Computed values

- amorphous Al77Zr23 oxide: r2SCAN+rVV10 (remark: a learned potential made the glass) average Z*(Al) 2.87 e, average Z*(O) -2.04 e, average Z*(Zr) 4.67 e
- Si0.6Sr0.4O1.6 glass: a learned potential specific mass 3.284 g cm⁻³, atomic density (N) 66.353 atoms/nm³, average cation coordination 5.149
- amorphous Hf80Ta20 oxide: r2SCAN+rVV10 (remark: a learned potential made the glass) ε_∞ 4.37, zero-frequency dielectric constant 19.7
- Si0.49Ta0.33Sc0.18O2.075 glass: a learned potential specific mass 4.152 g cm⁻³, atomic density (N) 66.999 atoms/nm³, average cation coordination 4.717
- SiH glass (atomic ratio Si:H = 50:50, 2.073 g/cm3): r2SCAN+rVV10 (remark: a learned potential made the glass) minimum thermal conductivity κ_min at room temperature from the Cahill model 1.3 W m-1 K-1, glass-limit thermal conductivity from Cahill's formula for T ≫ Θ_D 1.6 W m-1 K-1, longitudinal sound velocity 6.95 km s⁻¹, shear sound velocity 3.75 km s⁻¹
- amorphous Ge25As14Se61: r2SCAN+rVV10 (remark: a learned potential made the glass; this method failed its lab check; its conductivities tend to be low) Allen–Feldman κ at 100 K 0.132 W m-1 K-1, Allen–Feldman κ at 150 K 0.142 W m-1 K-1, Allen–Feldman κ at 200 K 0.146 W m-1 K-1, Allen–Feldman κ at 250 K 0.149 W m-1 K-1, Allen–Feldman κ at 400 K 0.151 W m-1 K-1, Allen–Feldman κ at 500 K 0.152 W m-1 K-1
- amorphous Zr36Hf26Nb23Al15 oxide: r2SCAN+rVV10 (remark: a learned potential made the glass) constant-volume specific heat (harmonic approximation, 500 K) 0.487 kJ/(kg K), constant-volume specific heat (harmonic approximation, 600 K) 0.505 kJ/(kg K)
- Si0.61Ti0.18P0.14Zr0.07O2.07 glass: r2SCAN+rVV10 (remark: a learned potential made the glass; this method failed its lab check; its conductivities tend to be low) Allen–Feldman κ at 600 K 0.958 W m-1 K-1